According to PBEsol+DMFT, hexagonal Ni5In (No. 189) (on the lattice of Cu5In) has a largest screened d-shell local moment in the paramagnetic phase of 0.310 μ_B, a largest instantaneous d-electron local moment of 1.031 μ_B and a quasiparticle mass renormalization of 2.299. According to PBEsol+DMFT, orthorhombic MoAlSi (No. 43) has a largest screened d-shell local moment in the paramagnetic phase of 0.176 μ_B, a largest instantaneous d-electron local moment of 1.734 μ_B and a quasiparticle mass renormalization of 1.123. At the PBEsol+DMFT level, Mn2Fe3 (Fmmm) (at 3 GPa) shows a largest screened d-shell local moment in the paramagnetic phase of 1.610 μ_B and a largest instantaneous d-electron local moment of 2.265 μ_B. At the PBEsol+DMFT level, L10 CoPd (remark: not the ground state) shows a largest screened d-shell local moment in the paramagnetic phase of 1.873 μ_B and a largest instantaneous d-electron local moment of 1.981 μ_B. According to PBEsol+DMFT, L10 VPt (-1% uniaxial strain along [001]) has a largest screened d-shell local moment in the paramagnetic phase of 0.347 μ_B, a largest instantaneous d-electron local moment of 1.942 μ_B and a quasiparticle mass renormalization of 1.397. According to PBEsol+DMFT, hexagonal PdIn (No. 191) has a largest screened d-shell local moment in the paramagnetic phase of 0.024 μ_B, a largest instantaneous d-electron local moment of 0.697 μ_B and a quasiparticle mass renormalization of 1.016. According to PBEsol+DMFT, orthorhombic HfMo2Si6 (No. 21) has a largest screened d-shell local moment in the paramagnetic phase of 0.060 μ_B, a largest instantaneous d-electron local moment of 1.708 μ_B and a quasiparticle mass renormalization of 1.051. At the PBEsol+DMFT level, Ca2ZnNi2 (Immm) (-0.8% biaxial strain in the (100) plane) shows a largest screened d-shell local moment in the paramagnetic phase of 0.048 μ_B, a largest instantaneous d-electron local moment of 0.880 μ_B and a quasiparticle mass renormalization of 1.160. At the PBEsol+DMFT level, Sc2ZnPd (Fm-3m) shows a largest screened d-shell local moment in the paramagnetic phase of 0.010 μ_B, a largest instantaneous d-electron local moment of 0.757 μ_B and a quasiparticle mass renormalization of 1.004. At the PBEsol+DMFT level, orthorhombic MnPt (platinum manganese) (No. 51) shows a largest screened d-shell local moment in the paramagnetic phase of 3.710 μ_B and a largest instantaneous d-electron local moment of 3.850 μ_B. According to PBEsol+DMFT, tetragonal RuAl2 (No. 139) has a largest screened d-shell local moment in the paramagnetic phase of 0.027 μ_B, a largest instantaneous d-electron local moment of 1.383 μ_B and a quasiparticle mass renormalization of 1.093. According to PBEsol+DMFT, tetragonal Zr4CoPd (No. 123) has a largest screened d-shell local moment in the paramagnetic phase of 0.686 μ_B, a largest instantaneous d-electron local moment of 1.555 μ_B and a quasiparticle mass renormalization of 1.486. According to PBEsol+DMFT, orthorhombic MgMnPt2 (No. 47) (at 3 GPa) has a largest screened d-shell local moment in the paramagnetic phase of 3.921 μ_B and a largest instantaneous d-electron local moment of 4.017 μ_B. According to PBEsol+DMFT, cubic CoGe2 (cobalt digermanide) (No. 225) has a largest screened d-shell local moment in the paramagnetic phase of 0.075 μ_B, a largest instantaneous d-electron local moment of 1.332 μ_B and a quasiparticle mass renormalization of 1.182. At the PBEsol+DMFT level, cubic Mn2FeSn (No. 216) shows a largest screened d-shell local moment in the paramagnetic phase of 3.469 μ_B and a largest instantaneous d-electron local moment of 3.640 μ_B. According to PBEsol+DMFT, orthorhombic Hf3VN4 (No. 25) has a largest screened d-shell local moment in the paramagnetic phase of 0.490 μ_B, a largest instantaneous d-electron local moment of 1.778 μ_B and a quasiparticle mass renormalization of 1.344.